Computed values

* Ba2InNbO6 [Fm-3m]: r2SCAN meta-GGA largest principal value of the lattice thermal conductivity tensor at 300 K calculated with the r²SCAN functional 5.61 W/m-K
* InSnO3 (indium tin oxide) [P-31m]: r2SCAN meta-GGA G 33 GPa, tensile modulus 89 GPa